Computed values

crystal  symmetry  case  method  lattice thermal conductivity within one 100 nm grain (a) [W/(m K)]  lattice thermal conductivity within one 100 nm grain (b) [W/(m K)]  lattice thermal conductivity within one 100 nm grain (c) [W/(m K)]
pseudo-hollandite RbCr₅Se₈  -  calculated at 600 K  r2SCAN  0.81  1.8  0.61
rhombohedral KYO₂  R3̄m  calculated at 600 K  r2SCAN  4.2  4.2  1.8